Calculated properties

V4Fe5Ga (P4/mmm), (110) surface, 6.0 Å film / r2SCAN (remark: doubtful) / total magnetic moment per atom: 0.3 μB/atom
monoclinic Ta$_{2}$VO$_{6}$ (Cm) / HSE06 / total magnetic moment per atom: 0.3 μB/atom
orthorhombic GdSeO$_{3}$Cl (Pnma), (010)-oriented surface, 10.5 Å film / r2SCAN / total magnetic moment per atom: 1.2 μB/atom
monoclinic Nb$_{2}$CrMn$_{3}$Ru$_{6}$ (C2/m) / LDA / total magnetic moment per atom: 1.0 μB/atom
FeSb$_{2}$O$_{6}$, (100) surface slab, about 9 Å thick, with Se for the outermost O / HISS (remark: doubtful: the run may have ended in a false, metastable or unconverged electronic or spin state) / total magnetic moment per atom: 0.4 μB/atom
BaMo2F8 (Immm), (010) surface, 8.3 Å film / HSEsol (remark: not the ground state) / total magnetic moment per atom: 0.5 μB/atom
V2Sn3S10 (C2/m) / HSE06+D3(BJ) / total magnetic moment per atom: 0.1 μB/atom
rock salt neodymium nitride, (110)-oriented surface, 3.5 Å film / r2SCAN / total magnetic moment per atom: 1.5 μB/atom
hexagonal cobalt (P6/mmm), (10$\bar{1}$1)-oriented surface, 9.8 Å film / PBEsol / total magnetic moment per atom: 1.7 μB/atom
rhombohedral TiVO$_{3}$ (R3c) / r2SCAN (remark: not the ground state) / total magnetic moment per atom: 0.6 μB/atom
orthorhombic ferric arsenate (Pmn2$_{1}$), (100)-oriented surface, 8.7 Å film / PBEsol+U (remark: not the ground state) / total magnetic moment per atom: 0.8 μB/atom
NpAsTe (P4/nmm), (100) surface, 4.1 Å film / PBEsol / total magnetic moment per atom: 1.2 μB/atom
cubic YFeF$_{6}$ (Fm$\bar{3}$m), (001)-oriented surface, 12.3 Å film / LDA / total magnetic moment per atom: 0.6 μB/atom
tetragonal Sc$_{3}$UCu$_{8}$Si$_{8}$ (I4mm) / PBEsol / total magnetic moment per atom: 0.1 μB/atom
Fe2Co2Ni3Au5 (Cm) / PBEsol / total magnetic moment per atom: 0.9 μB/atom
trigonal LiAgMn$_{2}$TiSe$_{6}$ (P312) / r²SCAN+rVV10 / total magnetic moment per atom: 0.7 μB/atom
tetragonal SrFeCoSi$_{2}$ (I$\bar{4}$m2), (100)-oriented surface, 9.9 Å film / PBEsol / total magnetic moment per atom: 0.2 μB/atom
monoclinic MoGaO$_{3}$ (C2/c), (001)-oriented surface, 7.8 Å film / N12 (remark: not the ground state) / total magnetic moment per atom: 0.3 μB/atom
hexagonal Nb$_{2}$CrFe$_{3}$ (P6$_{3}$/mmc), (10$\bar{1}$0)-oriented surface, 8.3 Å film / r2SCAN (remark: doubtful) / total magnetic moment per atom: 0.9 μB/atom
tetragonal CrNi$_{5}$ (P4/mmm), (101)-oriented surface, 9.5 Å film / HSE12 (remark: doubtful) / total magnetic moment per atom: 1.4 μB/atom
tetragonal GdNi$_{4}$As$_{2}$ (P4$_{2}$/mnm), (001)-oriented surface, 9.3 Å film / r2SCAN / total magnetic moment per atom: 1.1 μB/atom
hexagonal Co$_{3}$Ag (P$\bar{6}$m2) / r2SCAN / total magnetic moment per atom: 1.4 μB/atom
trigonal NdAlSiGe (P3m1) / PBEsol+SOC / total magnetic moment per atom: 0.9 μB/atom
tetragonal BaMn$_{2}$C$_{2}$ (I4/mmm), (100)-oriented surface, 8.9 Å film / LDA / total magnetic moment per atom: 0.4 μB/atom
LiUO3 (R3c), (11-20) surface, 10.8 Å film / LDA+U / total magnetic moment per atom: 0.2 μB/atom
MnFe$_{2}$PdNi$_{2}$, (110) surface slab, about 7 Å thick (on the ordered crystal's own axes) / HSEsol / total magnetic moment per atom: 2.1 μB/atom
tetragonal BaFe$_{2}$Si$_{2}$ (I4/mmm), (101)-oriented surface, 11.4 Å film / BEEF-vdW / total magnetic moment per atom: 0.6 μB/atom
Hf$_{2}$CoNi$_{6}$, (001) surface slab, about 12 Å thick (on the ordered crystal's own axes) / r2SCAN / total magnetic moment per atom: 0.3 μB/atom
LaCo2AsN (Cmcm), (100) surface, 3.7 Å film / HSE06 / total magnetic moment per atom: 0.9 μB/atom
rhombohedral GdZnPO (R$\bar{3}$m), (11$\bar{2}$0)-oriented surface, 5.8 Å film / r2SCAN / total magnetic moment per atom: 1.8 μB/atom
CoGaGe, (110) film, about 10 Å thick (on the ordered crystal's own axes), with Fe for the outermost Co / AM05 / total magnetic moment per atom: 0.2 μB/atom
hexagonal MnFeAs (P$\bar{6}$2m) / HISS / total magnetic moment per atom: 2.0 μB/atom